crystal & space group & case & theory & remark & result \\
\hline
Gd–Ge co-doped polar o-phase ZrO$_{2}$ (Pca2_1) with Gd on 6.25% and Ge on 3.12% of cation sites, compensated by vacancies on 1.56% of O sites & - & zero external stress, one special quasi-random Zr$_{29}$Gd$_{2}$GeO$_{63}$ cell, domain-wall-free switching with interchange of the spacer and polar layers & LDA & the same calculation in r2SCAN+rVV10 missed its lab check; real films switch at far lower fields & intrinsic coercive field from the maximum slope of the switching path, forward 12.3 MV/cm; theoretical intrinsic coercivity from the steepest slope of the polarization-reversal path, backward 9.0 MV/cm \\
neutral loss of NH$_{2}$ on electron ionization of gaseous SiF$_{2}$(NH$_{2}$)$_{2}$ (products: SiF$_{2}$(NH$_{2}$)⁺ + NH$_{2}$ + 2 e⁻) & - & - & r²SCAN-D4//ωB97X-D3(BJ) & not checked against measurements & E$_{th}$ (thermochemical, 0 K) 12.40 eV \\
H at an interstitial site in amorphous In-Ga-Zn oxide (In:Ga:Zn = 1:3:2 at. ratio) & - & H attached to both Zn (1.66 Å) and In (1.97 Å), 2.61 Å from the closest O, charge state q = -1 & r²SCAN & a learned potential made the glass; this method's wavenumbers just missed their lab check & highest harmonic wavenumber of H 1571 cm⁻¹; net atomic charge of H from Bader analysis -0.47 e \\
Al2O3 & R-3c & corundum-type structure, in compression along [10-10], other stresses relaxed & r²SCAN & past the first instability in r2SCAN & ε$_{trans}$ (⊥ load, ⊥ [$\bar{1}$2$\bar{1}$0]) at ε$_{axial}$ = −20% 5.6 %; ε$_{trans}$ (⊥ load, ⊥ [$\bar{1}$2$\bar{1}$0]) at ε$_{axial}$ = −22% 6.4 %; ε$_{trans}$ (⊥ load, ⊥ [$\bar{1}$2$\bar{1}$0]) at ε$_{axial}$ = −24% 7.0 %; ε$_{trans}$ (⊥ load, ⊥ [$\bar{1}$2$\bar{1}$0]) at ε$_{axial}$ = −25% 7.4 %; ε$_{trans}$ (⊥ load, ⊥ [$\bar{1}$2$\bar{1}$0]) at ε$_{axial}$ = −25.5% 7.8 % \\
Al-doped HfO2/SiO2 on Si(001) & - & O atom (bonded to 2 Si at 1.62 Å with an angle of 152°; 3.3 Å from the defect's centre; 1.0 Å into the amorphous SiO2 from the Si/SiO2 interface at the channel's upper face) at a Si dangling bond (backed by three Si) (charge +1; 1.0 Å into the Si from the Si/SiO2 interface at the channel's upper face) in a stack & PBEsol ΔSCF on HSE06 geometries & atoms' shifts narrowly missed their lab check; one small model of the interface & O 1s BE shift vs. the same atom without the defect -0.03 eV; initial-state contribution to the O 1s core-level shift relative to the same atom without the defect 0.31 eV; final-state contribution to the O 1s core-level shift relative to the same atom without the defect -0.34 eV \\
hydroxylated ZnO (wurtzite) (0001), 5.6 bridging OH/nm^2 & - & reaction OH* + aniline → NHPh* + H2O (surface group's replacement), 1.08 nm² surface cell & rev-vdW-DF2//r²SCAN+rVV10 & not checked against measurements; the polar slab has an unscreened field; the product isn't quite the equation's & net reaction energy including product desorption, from separated reactants to separated products 0.22 eV; reaction energy to the adsorbed product state, referenced to the separated reactants, before desorption -1.12 eV; energy of desorption of the gaseous product 1.34 eV \\
cyclo[C(C)CHCHCHCH]_ad + O_ad → cyclo[C(C)CCHCHCH]_ad + OH_ad on the (211) surface of Ir & - & - & rev-vdW-DF2 & the barrier may be too low, as DFT didn't follow the whole path & C-H bond length in the transition state (breaking bond) 1.52 Å; d(H–O) at the transition state for the incipient bond 1.13 Å; absolute value of the transition-state imaginary frequency, frozen slab 709 cm⁻¹; net charge on the adsorbate at the saddle point (Bader partitioning) -0.99 e; zero-point energy contribution to the forward activation barrier -0.14 eV \\
amorphous HfO2 with 6.7 OH per nm² & - & tricarbonyl(trimethylenemethane)ruthenium adsorbed on a full inhibitor layer of (dimethylamino)trimethylsilane (bound by SiMe3(NMe2) + H* → SiC3H9* + C2H7N; 2.5 per nm²), less one molecule per cell,, 1.19 nm² cell & ωB97M-V//r²SCAN+rVV10 & not checked against measurements; one patch of a glass that a learned potential made & molecular E$_{ads}$, negative for exothermic adsorption -0.85 eV \\
a free-standing (100) film of 8 cation layers cut from tetragonal (P42/nmc) ZrO2 & - & indexed on a 3.6 × 3.6 × 5.2 Å cell, with 1 × (O replaced by 2 F) on each face per 37 Å² cell & LDA on r²SCAN+rVV10 geometries & not checked against measurements; it may have no barrier to the lower form; rough, as the bare film leaves this phase; only metastable & formation energy of the F-substituted slab from the clean slab and HF with loss of H$_{2}$O, per O replaced by 2 F (negative if favourable) -2.383 eV \\
a-InGaZnO (In:Ga:Zn = 4:2:3) & - & O atom (bonded to 3 In and 1 Ga at 1.84 to 2.39 Å), defect-free quenched configuration #1 & LAK on r²SCAN geometries & such values missed their lab check; a learned potential made the glass & oxygen-17 quadrupolar coupling C_Q -2.50 MHz \\
In-Zn-O in the amorphous phase (In:Zn at. ratio 1:2) & - & In atom (with a share of the trapped electrons; neighbours O at 2.13, 2.25, 2.28 and 2.32 Å; nearest metal Zn at 2.62 Å; 4.24 Å from the defect) at interstitial H (charge -1; as a hydroxyl; nearest metals Zn at 2.5 Å, Zn at 2.5 Å, Zn at 2.6 Å, Zn at 2.6 Å and In at 2.7 Å) & HSE06 on r²SCAN geometries & such values missed their lab check, which had only other elements; a learned potential made the glass; it may ionize in a larger cell; metals trap two of the electrons, and in HSE06 such forms are almost never as stable as charge +1 & QCC C_Q for In-115 -375 MHz; η$_{Q}$ 0.21 \\
4H-carborundum & - & V$_{\mathrm{Si}}$–V$_{\mathrm{C}}$ center, 4H polytype, charge -3, spin 1/2, on the hexagonal site of C and the quasi-cubic site of Si, about Cs symmetry, nucleus: C with 4 Si at 1.87 to 1.91 Å, 1.87 Å from the atom with the most spin & DD-PBE0 on HSE06 geometries & - & ¹³C Fermi contact term a 8.22 MHz; b(¹³C) (where A∥ = a + 2b) 3.25 MHz; Voronoi atomic spin population ρ 0.033 electrons \\